Simulation summary

gallium, two-dimensional crystal; HSEsol (remark: doubtful: this k-mesh is coarse for a metal); work function: 3.95 eV
carbon, two-dimensional crystal, in-plane strain: -1.2%, biaxial; DFT (PBE) (remark: doubtful); work function: 4.13 eV
TaWMo2Se8, two-dimensional crystal; DFT (PBEsol); work function: 5.42 eV
Ge2PbC3, two-dimensional crystal, in-plane strain: +4.8%, biaxial; DFT (PBE) (remark: doubtful); work function: 4.04 eV